At the r2SCAN meta-GGA level, a Ge dangling bond (backed by two Si and one Ge) with added H near the interface of SiO2 on relaxed Si0.75Ge0.25(001) (1.4 Å into the Si0.75Ge0.25 from interface 1) (remark: one site in one model; this method missed its lab check) shows a Ge-H bond distance, charge state 0 of 1.518 Å, a harmonic Ge-H bond-stretching frequency, q = 0 of 2184 cm-1, an anharmonic Ge-H stretch vibration wavenumber, q = 0 of 2125 cm-1, a harmonic ν(Ge-D) at q = 0 of 1556 cm-1 and an anharmonic Ge–D stretching-mode wavenumber (q = 0) of 1525 cm-1.